Calculated properties

AgAuS2 (C2/m, #12)
functional: optB86b-vdW
density: 7.55 g/cm³
energy above competing phases: -4 meV/atom
states at Fermi level: 0.12 per eV per atom

Si10C9 (C222, #21), carriers: holes
functional: HSE06
hole mass in HSE06, in the lightest direction: 0.30 mₑ
assured density-of-states mass of the holes in HSE06: 1.45 mₑ
complexity factor of the holes in HSE06: 2.4
assured complexity factor of the holes in HSE06: 2.4
least vertical distance from the holes' band to the next, near its edge, in HSE06: 1.09 eV

Heusler ScPt2In, temperature: 300
functional: PET-MAD, anharmonic (SCPH), at 300 K, on a structure that the potential relaxed and DFT didn't
volume at 300 K by SCPH in a learned potential: 17.77 Å³ per atom

wurtzite AlSb (P63mc)
functional: r2SCAN
electronic permittivity by r2SCAN: 10.00
lab value: AlSb (zincblende, F-43m): electronic permittivity 10.24 (from refractive index)